Computed values

mBEEF run on orthorhombic ordered Ge₂.₅Si₁.₅C(100) surface in Imm2, No. 44, t_film = 7.2 Å (remark: doubtful: it includes the strain energy of another functional's geometry) finished: surface energy = 1.16 J/m2
r2SCAN run on Co2Zr3Si4 in C2/m, Hf substituting for Zr (8-fold site), 16.7% Hf finished: lattice parameter a = 9.938 angstrom, cell parameter along the b axis = 3.864 angstrom, lattice parameter c = 7.491 angstrom, average of the 8 shortest interatomic distances from the doping site = 2.881 angstrom, relative change in volume per atom = -0.408 %
r²SCAN+D3(BJ)+SOC run on orthorhombic Mo6 Ta5 Zr1(001) surface in Immm, No. 71, t_film = 20.4 Å finished: electron work function = 4.73 eV
HSE06 run on triclinic Cd7 S2 Se6 Sn1 in P1, No. 1, neutral Cd vacancy defect (VCd) (site 5 of 7), 32-atom cell, chemical potentials of the pure elements (remark: doubtful: it includes the strain energy of another functional's geometry) finished: ΔEf = 1.60 eV
r²SCAN+SOC run on monoclinic Ge2 Pt1 Ta2 in C2/m, No. 12 (remark: doubtful: it includes the strain energy of another functional's geometry) finished: formation energy per atom = -0.29 eV per atom
HSE06 run on Rb4Al5In in Imm2 finished: formation energy per atom = 0.01 eV per atom
DD-r²SCANH run on B8 magnesium telluride, Cr substituting for Mg (CrMg), 1-in-24 replacement finished: cell spin magnetic moment = 4 Bohr magnetons, maximum site-projected spin moment = 3.859 Bohr magnetons
HSE06@PBE run on orthorhombic hafnium germanate (HfGeO₄) in Cmmm, No. 65, (010) face, t_film = 13.3 Å finished: calculated band gap = 3.22 eV
r2SCAN run on delafossite silver aluminium oxide in R-3m, No. 166, P substituting for O (PO), 1-in-26 replacement finished: cell spin magnetic moment = 1 Bohr magnetons, maximum site-projected spin moment = 0.355 Bohr magnetons
PBEsol run on Ba4N2HBr in R-3m finished: formation energy per atom = -0.96 eV per atom
HSE06 run on cubic ordered Ni₂Sn₀.₅Ge₀.₅S₄ in F-43m, No. 216 finished: near-Fermi-level density of states (DOS, window half-width ≈ 0.4 eV) = 0.581 states/eV per atom, excess enthalpy over a mechanical mixture of Fd-3m Ni₂GeS₄ and Fd-3m Ni₂SnS₄ = 5.673 meV per atom
r2SCAN run on anti-CdI2-type dititanium monoxide, Ag substituting for Ti (AgTi), 1-in-18 replacement finished: lattice parameter a = 2.962 angstrom, lattice parameter c = 4.869 angstrom, average of the 3 shortest interatomic distances from the doping site = 2.506 angstrom, relative change in volume per atom = 1.331 %
PBEsol run on tetragonal Ir1 Mg1 Zn1 in I4mm, No. 107 finished: incompressibility = 116 GPa
HISS run on orthorhombic Ir2 Rh1(001) surface in Immm, No. 71, t_film = 4.0 Å finished: calculated band gap = 0.00 eV
r²SCAN+rVV10 run on V3Co in Pm-3n, W substituting for V, 1 in 24 finished: near-Fermi-level density of states (DOS, window half-width ≈ 0.4 eV) = 0.988 states/eV per atom
vdW-DF3-opt2 run on hexagonal Ba3 N1 Sn1(11-20) surface in P6₃/mmc, No. 194, t_film = 7.6 Å (remark: doubtful: it includes the strain energy of another functional's geometry) finished: surface energy = 0.52 J/m2
HSE06 run on monoclinic ordered Ga₀.₃₇₅Al₀.₆₂₅P₀.₆₂₅As₀.₃₇₅ in Cm, No. 8, Cd substituting for Ga (CdGa) (site 3 of 3), 1-in-6 replacement finished: calculated widest DOS gap near the Fermi level EF = 1.337 eV, calculated HOMO-LUMO gap = 0.000 eV
HSE06 run on monoclinic Co1 Na1 O6 W1 Y1 in P2₁, No. 4, neutral Y antisite on the W site (YW), calculated in a cell of 40 atoms finished: calculated HOMO-LUMO gap = 2.406 eV, cell spin magnetic moment = 15 Bohr magnetons, maximum site-projected spin moment = 3.087 Bohr magnetons
PBEsol run on α-nickel(II) molybdate, Cr substituting for Ni (CrNi) (site 2 of 2), 1-in-4 replacement finished: calculated widest DOS gap near the Fermi level EF = 0.637 eV, calculated HOMO-LUMO gap = 0.000 eV [experiment: undoped NiMoO4 (C2/m): optical gap = 2.81 eV (powder, UV-Vis diffuse reflectance)]
r2SCAN run on cubic Cu1 Fe1 Hf2(110) surface in Fm-3m, No. 225, t_film = 6.7 Å finished: surface energy = 1.98 J/m2
r2SCAN run on tetragonal As1 Na5 O4 Te1 in P4/nmm, No. 129 finished: effective mass of electrons = 0.35 m_e
PBEsol run on Na3PuO4 in Fmmm finished: maximum site-projected spin moment = 2.618 Bohr magnetons
r2SCAN run on orthorhombic B4 Ni1 Zr1 in Cmmm, No. 65 finished: cell volume per atom = 8.9 Å^3/atom
PBEsol run on A15 wolfram, substitutional Li impurity (LiW) (12-fold site), 1-in-32 replacement (remark: doubtful) finished: substitution energy E_sub = 2.02 eV